| formula | symmetry | case | functional | result |
|---|---|---|---|---|
| SnPbS2 | P4/mmm | +4.5% shear strain between [110] and [001] | MACE-MPA-0 (machine-learned potential) | strain energy 2.268 meV per atom; σ_shear 0.620 GPa |
| Hg3CdSTe3 | Pmm2 | +2.25% uniaxial strain along [100] | PET-OMAD-S (machine-learned potential) | strain energy 1.762 meV per atom; σ (uniaxial, tension positive) 0.794 GPa |